r2SCAN+rVV10 predicts that tetragonal KPb₁₄MoS₁₆(112) surface [I4/mmm, No. 139] has a γ_surf of 0.48 J/m². r2SCAN gives the (001) surface of Ti2CuAuSi2 [Immm] a γ_surf of 1.63 J/m².